First-principles data

compound, system, theory, remark, e33 [C/m2], e31 [C/m2], e32 [C/m2], e15 [C/m2], e24 [C/m2]
HfO2 (Pca2₁), "(011) thin film under +3% epitaxial strain, equal biaxial, single-domain, Cartesian 1 along the longest lattice vector, 3 along +P with fluorite as the zero of polarization", DFT (r2SCAN), not checked against measurements, -2.65, -5.72, -2.63, -0.96, 0.32
polar orthorhombic (Pca21) Hf0.5Zr0.5O2 with Ge on 9.38% of the cation sites, "unstressed, one Zr15Hf14Ge3O64 special quasi-random structure, single-domain, long axis labelled 1, positive 3 along the polarization relative to the fluorite parent phase", DFT (r2SCAN), not checked against measurements, -2.18, -3.27, -1.86, -0.64, 1.02